Calculated properties

Calculations on RhCo3Ni2 (Amm2) with SevenNet-0 (machine-learned potential) yield a formation enthalpy of 0.04 eV per atom. Calculations on LuFe2CoC (P4/mmm) (on the lattice of ScFe2CoC) with HLE17 (remark: doubtful: the cells may be in different spin or electronic states, so their differences needn't come from the stated change) yield a largest atomic spin magnetic moment of 2.111 μB. Calculations on Sr3Ta2TiO9 (P-3m1) with PBEsol+D3(BJ)-ATM yield a lowest zone-centre optic mode frequency (negative when imaginary) of 92.63 cm-1. With DFT-HSE06, we obtain for PbS2 (P4/nmm) (at the lattice parameters of NpS2) a density of states within about 0.2 eV of the Fermi energy of 0.551 states/eV per atom. With RPA@r²SCAN, we obtain for Mo2GaC MAX phase (P6_3/mmc) a formation enthalpy of -0.15 eV per atom. Calculations on HfTiNi2Si2 (R3m) (-0.5% biaxial strain in the (0001) plane) with DFT-HSE06 yield a theoretical band gap of 0.96 eV. Calculations on VGe2 (P6_222) ((11-20) biaxial strain, ε = +3.6%) with DFT-r2SCAN yield a c lattice constant of 6.800 Å, a mass density of 7.133 g cm⁻³, a mean nearest-neighbor separation of 2.648 Å, a shortest center-to-vertex distance in the V coordination polyhedron of 2.659 Å, a d_max from V to its first coordination shell of 2.891 Å and a (11-20) out-of-plane strain of -1.577 %. Measurements on VGe2 (C40 (CrSi2 type), P6222) find a = 4.806, c = 6.634 Å (metastable, synthesized at high pressure, X-ray powder diffraction). With PET-OMAD-S (machine-learned potential), we obtain for HgMg2S2Te (P3m1) (ε_[0001] = -0.5%, uniaxial) a V/N of 26.4 Å³/atom.